Simulation summary

## Ti$_{4}$GaC$_{2}$S in P$\bar{6}$m2, neutral Ti vacancy (V$_{\mathrm{Ti}}$) (site 1 of 2), calculated in a cell of 32 atoms
MGGAC results
DOS near E$_{F}$ (about ±0.4 eV): 0.358 states/eV per atom